bare Mo(110), surface Mo atom (bonded to 10 Mo, and to S of the adsorbate; level with the adsorbate-free surface's top heavy atom; one of 3 alike) beside reacted COS (split into CO (on Mo) and S (on Mo)), coverage 0.89 per nm² / r2SCAN+rVV10 (remark: other products may be lower) / Mo-Mo bond length (min): 2.66 Å / upper end of the Mo–Mo bond-length range: 3.32 Å / Mo(surface)-S(adsorbate) bond distance: 2.38 Å